Simulation summary

Br1 Li7 N2 (space group No. 65) by r²SCAN → formation energy relative to the convex hull 4 meV atom⁻¹, cohesion energy 2.91 eV/atom, density 1.99 g/cm³
samarium platinum silicide SmPt2Si2 (space group No. 129) by r²SCAN → ρλ product along the least favorable axis 24.3 ×10⁻¹⁶ Ω m²